Calculated properties

With Boltzmann equation in r²SCAN, with O's mass set to 32, we obtain for La2O2Te (I4/mmm) (temperature: 300, mass of: O, mass: 32.0) a Tr(κph)/3 at T = 300 K from the phonon Boltzmann equation at the r2SCAN level, with one atomic species assigned a different mass of 7.30 W/m-K, a largest principal value of the r2SCAN BTE lattice thermal conductivity tensor at 300 K with the mass of one element artificially altered of 9.19 W/m-K, a lowest directional κL at 300 K (r2SCAN, phonon BTE, mass of one element altered) of 3.52 W/m-K, a κL,max/κL,min at 300 K (r²SCAN, BTE, mass of one element modified) of 2.61, an orientationally averaged lattice thermal conductivity κl at 300 K with monoisotopic elements and mass substitution on one species (Peierls–Boltzmann equation, r2SCAN) of 7.43 W/m-K and an average phonon linewidth-to-frequency ratio at 300 K from the r2SCAN Boltzmann transport equation with the mass of one element modified of 1.18 %.